Calculated properties

* charge-compensated Y-doped tetragonal HfO2 (P42/nmc) with Y on 6.25% of cation sites and vacancies on 1.56% of O sites, stress-free, one quasi-random Hf30Y2O63 cell: DFT-LDA smallest of the three pseudocubic lattice parameters 5.019 Å, intermediate pseudocubic lattice parameter 5.029 Å, pseudocubic long-axis length 5.082 Å
* gas-phase negative ion formation via e⁻ + AsH(NH2) → As(NH2)⁻ + H: ωB97M-V//ωB97X-D3(BJ) (remark: not checked against measurements) 0 K thermochemical limit for the reaction 2.19 eV
* low-density non-crystalline InGaZnO4 (mass density 4.75 g/cm³), O atom (bonded to 1 In, 1 Ga and 1 Zn at 1.80 to 2.07 Å), defect-free, quenched sample 1: HSE06 on r2SCAN geometries (remark: such values missed their lab check; a learned potential made the glass) ¹⁷O NMR quadrupolar coupling parameter C_Q 5.46 MHz
* Y-doped rutile TiO2 with 2 Y replacing Ti and 1 O vacancy per 8 formula units, lowest arrangement found, (110) film clamped to the lattice of RuO2, space group Cm, the ideal rutile cell's axes a ≤ b, single domain at 0 K and fixed strain: DFT-LDA (remark: the same calculation in r2SCAN+rVV10 missed its lab check; the rutile cell is partly reconstructed; for one orientation of the dopants; the cell is polar, so this may be a frozen ferroelectric's response; undoped rutile TiO2 comes out much too soft) out-of-plane differential permittivity averaged over fields from −1 to +1 MV/cm 14.5, induced OOP polarization at a bias field of 1 MV/cm 1.20 μC/cm2, out-of-plane energy storage density at 1 MV/cm 0.60 J/cm³